Calculated properties

Compound  Space group  Case  Theory  Remark  Result
an O vacancy near the interface of amorphous La2O3 on amorphous HfO2  -  4.3 Å into the amorphous HfO2 from interface 1, at a site bonded to 3 Hf  HSE06  one site in one model; a nearby site is lower; a lower state of another sort isn't counted; includes a wider rearrangement of the stack; a lower structure may be missing; this method missed its lab check  Et − Ev (+2/+1), a-La2O3 2.51 eV; depth of the (+2/+1) defect level below the conduction band edge of amorphous La2O3 2.21 eV; Et − Ev (+2/+1), a-HfO2 3.19 eV; depth of the (+2/+1) defect level below the conduction band edge of amorphous HfO2 2.37 eV
bare CaO(100)  -  reaction Ca* + 2 HCl(g) + CO(g) → Ca vacancy holding 2 H + CaCl2(CO)(g) at a top Ca atom (originally bonded to 5 O), 1.37 nm² cell  HSE06-D3(BJ)//r2SCAN+rVV10  not checked against measurements  overall reaction energy per atom removed -0.07 eV
WC  P-6m2  free-standing 0.71 nm thick (0001) film, 5 atomic layers, both faces W-terminated, with 6.8 N atoms/nm² adsorbed in an ordered layer on the top face, 300 K, current along [1-100]  PBEsol + non-self-consistent spin-orbit coupling on rescaled r2SCAN geometries  not checked against measurements  ballistic conductance per unit width 5.89 G₀/nm; ballistic conductance per unit cross-sectional area 0.645 ×10¹⁵ S/m²; per-area ballistic conductance ratio (G/A)/(G/A)_bulk 2.17; relative conductivity σ/σ_bulk (constant-τ approximation, same τ for both) 1.92; ballistic conductance normalized to the clean-film value in the same crystallographic direction 0.959
Mg substituting for Ru at the Σ3 (111)[1-10] symmetric tilt grain boundary in CsCl-type RuAl  -  1.62 solute atoms per nm²  r2SCAN + Landauer transport  this method missed its lab check on pure metals' clean boundaries; may not be converged  impurity-induced excess boundary resistance (resistance × area) 0.13 fΩ m²; resistance–area product (RA) 1.63 fΩ m²; R̄ 69.4 %; Landauer–Büttiker conductance per unit area 0.4248 ×10¹⁵ S/m²
amorphous In-Ga oxide (In:Ga = 1:5)  -  O atom (bonded to 3 Ga at 1.82 to 1.92 Å) (the lower in coupling of 2 such), defect-free, quenched sample 8  LAK on r2SCAN geometries  such values missed their lab check; a learned potential made the glass  electric quadrupole coupling constant C_Q of the O-17 nucleus 4.55 MHz
ZnTe (zinc telluride)  F-43m, no. 216  decohesion between adjacent (111) planes, split across an interplanar gap of 2.65 Å, exposing zinc on one face and tellurium on the opposite face  r2SCAN  not checked against measurements  ideal cleavage strength (rigid separation) 10.2 GPa; separation δ at maximum traction 0.6 angstrom
2H-MoS2  P63/mmc  N on S's site next to Re on Mo's site, 2H polytype, at the measured lattice, charge 0, Cs symmetry, local vibrational mode: the highest of 4  r2SCAN  -  fractional contribution of the defect's nitrogen atom to the kinetic energy of the mode 0.89; tilt of the defect N atom's oscillation direction away from the c-axis 18 degrees
cyclo[CH2CH2CH2CH2CH2]* + * → cyclo[CH2CH2CH2CH2CH]* + H* over Pt(111)  -  -  harmonic transition-state theory on RPBE//rev-vdW-DF2  the reactant is unbound in this method, so this means little  log10(k1/s⁻¹), forward step, T = 200 °C 4.4; log10(k1/s⁻¹), forward step, T = 300 °C 5.9; log10(k1/s⁻¹), forward step, T = 400 °C 7.0
ferroelectric orthorhombic hafnium dioxide  -  C incorporated on the O sublattice paired with C incorporated on the O sublattice (CO–CO), charge +4, at a 4-fold site of O, C1 symmetry, local vibrational mode: the highest of 4, shared by the defect's C and C  r2SCAN  -  fractional contribution of one of the defect's two carbon atoms to the kinetic energy of the mode 0.56; fractional contribution to the mode's kinetic energy from the defect's other carbon atom 0.42
reaction Ni(Me-amd)2* → Ni(CH3NC(CH3)NCH2)(Me-amd)* + H* on Al/Ni-terminated NiAl(110) precovered with 2.4 Me-amd per nm²  -  1.64 nm² cell, Me-amd: N,N'-dimethylacetamidinate  harmonic transition-state theory on r2SCAN+rVV10//rev-vdW-DF2  the same calculation in rev-vdW-DF2 missed its lab check on clean surfaces' barriers; any barrier to entering the layer is left out; may be too fast, as any rise to the separated fragments isn't counted  log10 of the unblocked reaction probability per gas-surface encounter at 300 °C (no blocking by the layer) -2.1
SiO2 on GaN(1-100)  -  Ga atom (bonded to 3 N at 1.91 to 1.95 Å; 1.9 Å from the defect's centre; 3.5 Å into the GaN from the interface) at an N vacancy (charge +1; 4.4 Å into the GaN from the interface) in a stack  r2SCAN ΔSCF on HSE06 geometries  atoms' shifts narrowly missed their lab check; one small model of the interface  EB(Ga 2p, with defect) − EB(Ga 2p, same atom without defect) 0.59 eV
Ba/W co-doped tetragonal ZrO2 (P42/nmc) with 3.12% Ba and 3.12% W on the cation sites  -  fully relaxed Zr30BaWO64 supercell, one special quasi-random structure  r2SCAN  not checked against measurements  shortest pseudocubic lattice parameter 5.117 angstrom; intermediate axis length of the pseudocubic unit cell 5.124 angstrom; longest pseudocubic axis 5.301 angstrom
NbAl3 (niobium trialuminide)  I4/mmm, no. 139  D022, uniaxial [001] tension under a fixed hydrostatic pressure of 4 GPa, all other stress components relaxed, stress and strain taken as increments from the hydrostatic state  PBEsol  not checked against measurements; in r2SCAN an instability sets in before the peak  ideal strength in tension (first peak of the true stress vs. strain curve) 35.9 GPa; engineering strain corresponding to the ideal tensile strength 27.5 %
near-interfacial oxygen vacancy in the Al2O3/Ge(001) system  -  0.6 Å deep in amorphous Al2O3, measured from interface 2, the lower (001) face of Ge, at a site with 1 Al and 2 Ge nearest neighbours  r2SCAN  one site in one model; shallow levels aren't counted  stable charge state throughout the Ge band gap 0.00 e
amorphous oxide of In and Zn in the atomic ratio 1:5  -  O atom (bonded to 4 Zn; 2.93 Å from the defect) at an O vacancy (charge +2; the missing O was bonded to 4 Zn; nearest metals Zn at 1.9 Å, Zn at 1.9 Å, Zn at 2.1 Å, Zn at 2.3 Å and Zn at 3.4 Å)  r2SCAN  such values missed their lab check; a learned potential made the glass; includes a lasting rearrangement of the glass  electric quadrupole coupling constant C_Q of the O-17 nucleus 1.46 MHz; electric-field-gradient (EFG) asymmetry η 0.85
4H-carborundum  -  O incorporated on the C sublattice paired with an interstitial H atom (O_{C}–H_{i}), at a hexagonal (h) C lattice site, total spin moment 0 μB in the +3 charge state and 1 μB in the +2 charge state  HISS  one charge is never the lowest (negative U); the pair isn't bound at some charges; other motions may carry the capture; the carrier moves to other atoms on the way, and a lower barrier may exist; one vibration describes it poorly; such barriers missed their lab check, and real ones can be far lower  Marcus electron-capture barrier, q = +3 0.25 eV